First-principles data

Q: What does PBE give for tetragonal BaAl4 in I4/mmm, tetragonal (under biaxial strain of +4.5% in the (001) plane, other dimensions fixed)?
A: The density of electronic states g(E) within roughly 0.2 eV on either side of the Fermi level is 0.321 states/eV per atom.